First-principles data

With DFT-HSE06, we obtain for an O vacancy near the a-Al2O3/c-In2O3(001) (bixbyite) interface (1.1 Å into the amorphous Al2O3 from interface 2, total charge 0, reaction: the O vacancy + H2 → 2 H on its cations) (remark: one path at one site in one model; an end point may not be fully relaxed; may include a change elsewhere in the stack; not checked against measurements) a reaction energy (final less initial state) of -1.30 eV.